## aqueous cleavage of the Si-O bond of Si(OH)2-O in the ring Si(OH)2O(SiH2O)4 (a cluster model of SiO2) by F⁻ with NH4⁺, 3 additional explicit water molecules, 1 M preassociated etchant, associative pathway
ωB97M-V/SMD//B3LYP-D4 results
remark: this method missed its lab check
electronic energy of the reactant complex relative to the separated reactants: -66.1 kJ/mol
electronic energy of the first transition state relative to the separated reactants (Si-F forms): -42.7 kJ/mol
electronic energy of the intermediate relative to the separated reactants (adduct): -60.6 kJ/mol
electronic energy of the second transition state relative to the separated reactants (Si-O breaks): -21.0 kJ/mol
electronic energy of the product complex relative to the separated reactants: -43.4 kJ/mol

## NbP [I4$_{1}$md], self-supporting film (orientation (112), thickness 0.66 nm), thickness: 6 atomic layers, non-equivalent faces, top termination: Nb, top-side adsorbate: N (ordered, 3.4 atoms/nm²), T = 300 K, J ∥ [11-1]
PBEsol + non-self-consistent spin-orbit coupling on rescaled r2SCAN geometries results
remark: not checked against measurements; functionals differ widely on its moments; very sensitive to the Fermi level
ballistic conductance per width (Fermi level shifted by -0.2 eV): 1.83 G₀/nm
ballistic conductance per width (Fermi level shifted by -0.1 eV): 2.01 G₀/nm
ballistic conductance per width (Fermi level shifted by +0.1 eV): 2.30 G₀/nm
ballistic conductance per width (Fermi level shifted by +0.2 eV): 3.14 G₀/nm

## bare TiC(100), ordered monolayer of the carboxylic acid C9H18O2 (R-COOH → RCOO* + ½ H2, R = octyl)
r2SCAN+rVV10 on rev-vdW-DF2 geometries results
remark: not checked against measurements; a small difference, which magnifies errors
reaction energy per added molecule (on going from 3.57 to 4.29 per nm², negative if favourable): -1.7 eV
reaction energy per added molecule (on going from 4.29 to 5.36 per nm², negative if favourable): -1.3 eV

## GaN, Mn$_\text{Ga}$-Zn$_\text{Ga}$ associate, charge 0, spin 3/2, about Cs symmetry, nucleus: Ga with 4 N at 1.91 to 2.00 Å, 3.2 Å from the atom with the most spin, mean of 2 alike
HSE results
remark: the isotropic part lacks core polarization
isotropic ⁶⁹Ga hyperfine coupling a: 25.2 MHz
axial ⁶⁹Ga hyperfine coupling b (A∥ = a + 2b): 1.49 MHz

## Nb_4 on bare Ge(100)-p(2×2) with tilted (buckled) dimers, most stable flat-lying geometry
r2SCAN+rVV10 results
remark: an atom lies within the surface; the flat form isn't level
shortest Nb-Nb distance within the cluster: 2.62 Å
shortest distance to a surface Ge atom: 2.60 Å
net Bader charge on the cluster: 2.60 e
net Hirshfeld spin moment on the cluster: 0.0 μB
adhesion energy against the free cluster frozen in this shape (positive if bound): 13.02 eV

## β-Si3N4(0001) with 6.0 NH2 and 6.0 NH per nm², reaction N-SiHCl2* + H → N-SiCl2* + H2 (hydrogen abstraction by a radical; following N-H* + SiHCl3 → N-SiHCl2* + HCl; the grafted Si is bonded to one NH of the surface), 1.50 nm² cell
RPBE//r2SCAN+rVV10 results
remark: not checked against measurements
reaction energy (from the separated reactants to the separated products): -0.80 eV
reaction energy (from the separated reactants to the adsorbed products, before desorption): -0.78 eV
desorption energy of the gaseous product: -0.02 eV

## surface reaction Rh(acac)(CO)$_{2}$* -> Rh(CO)$_{2}$* + acac* on the (111) surface of Rh precovered with 3.8 CO per nm², 1.57 nm² cell, acac: acetylacetonate
r2SCAN+rVV10//rev-vdW-DF2 results
remark: the same calculation in rev-vdW-DF2 missed its lab check on clean surfaces' barriers; the slab's lower magnetic state isn't used
activation barrier from the adsorbed reactant: 0.99 eV
energy of the transition state relative to the gas-phase reactant: -3.21 eV
energy of the transition state less that on the clean surface, both relative to the gas: -0.22 eV

## a-InGaO (In:Ga = 1:5), Ga atom (bonded to 5 O; 2.76 Å from the defect) (the higher in coupling of 2 such) at interstitial H (charge -1; as a hydroxyl; nearest metals Ga at 2.6 Å, Ga at 2.6 Å, Ga at 2.8 Å, Ga at 2.8 Å and In at 3.0 Å)
LAK on r2SCAN geometries results
remark: such values missed their lab check; a learned potential made the glass; the structure isn't a minimum in HSE06; metals trap two of the electrons, and in HSE06 such forms are almost never as stable as charge +1; includes a lasting rearrangement of the glass
quadrupole coupling C_Q of ⁷¹Ga: 9.4 MHz

## amorphous multicomponent oxide with In, Ga and Zn cations in a mole ratio of 1:4:1, Ga atom (bonded to 5 O; 3.84 Å from the defect) at interstitial H (charge -1; as H on metal; nearest metals Ga at 1.6 Å, Ga at 1.6 Å, Ga at 2.5 Å, Ga at 3.1 Å and Ga at 3.3 Å)
LAK on r2SCAN geometries results
remark: such values missed their lab check; a learned potential made the glass; usually not the lowest form at this charge; includes a lasting rearrangement of the glass
quadrupole coupling C_Q of ⁷¹Ga: 17.1 MHz

## MgO, B$_\text{Mg}$-Sc$_\text{Mg}$ associate, charge +1, spin 1/2, about Cs symmetry, nucleus: Mg with 6 O at 2.04 to 2.12 Å and 1 B at 2.53 Å, 2.53 Å from the atom with the most spin
HSE results
remark: the isotropic part lacks core polarization
isotropic ²⁵Mg hyperfine coupling a: -3.64 MHz
axial ²⁵Mg hyperfine coupling b (A∥ = a + 2b): -0.15 MHz

## NH$_{2}$* → NH* + H* on Ru/Si-terminated RuSi(110) (CsCl-type) with 14.4 Si per nm² already adsorbed, surface cell area 0.97 nm²
rev-vdW-DF2 results
N-H distance in the transition state (breaking bond): 1.44 Å
magnitude of the transition state's imaginary frequency (rigid slab): 1193 cm-1
net Bader charge on the adsorbate in the transition state: -1.33 e
zero-point correction to the forward barrier: -0.13 eV

## SiH$_{2}$I$_{2}$(ads) → SiH$_{2}$I(ads) + I(ads) on Si-terminated NbSi$_{2}$(10-12) at an I precoverage of 5.2 nm⁻², surface cell area 1.53 nm²
optB88-vdW//rev-vdW-DF2 results
remark: the same calculation in rev-vdW-DF2 missed its lab check on clean surfaces' barriers; the surface itself rearranges; a lower path, on which other bonds change too, may exist
activation barrier from the adsorbed reactant: 1.19 eV

## MoS$_{2}$, S PKA, 2H stacking, CN = 3 (Mo), 150-atom cell, 0 K, cell parameters from r2SCAN+rVV10, launched about 3° from a bond line but away from the bonded atom, 98° off the nearest bond, 133° to c, miss distance 0.2 Å from the S atom 4.8 Å in front, one MD trajectory, 9.09 eV PKA
HSE06 on r2SCAN geometries results
remark: not checked against measurements
energy stored in the relaxed damage: 6.06 eV

## a-InGaO (In:Ga = 1:1), O atom (bonded to 1 In and 2 Ga; 2.56 Å from the defect) at interstitial H (charge -1; as H on metal; nearest metals Ga at 1.8 Å, In at 2.1 Å, In at 2.3 Å, In at 3.0 Å and Ga at 3.3 Å)
r²SCAN results
remark: such values missed their lab check; a learned potential made the glass; usually not the lowest form at this charge
quadrupole coupling C_Q of ¹⁷O: 4.12 MHz
field-gradient asymmetry η: 0.41

## dissociation of adsorbed C$_{2}$H$_{2}$ into adsorbed CHC and H on Ir(100)
r2SCAN+rVV10//rev-vdW-DF2 results
remark: the same calculation in rev-vdW-DF2 missed its lab check
activation barrier from the adsorbed reactant: 0.92 eV
energy of the transition state relative to the gas-phase reactant: -3.11 eV

## amorphous As2Se3, reaction As-Se + NH3 → As-NH2 + H-Se of one molecule with one As-Se bond, at one 2.41 Å bond picked as typical, with the attacked As bonded to 3 Se, and the leaving Se to 2 As at an angle of 94° to the bond
PBE0-D3(BJ) on r2SCAN+rVV10 geometries results
remark: not checked against measurements; a learned potential made the glass; other bonds change too
energy of the molecule beside the bond before it reacts (relative to the free gas and the empty glass): -0.50 eV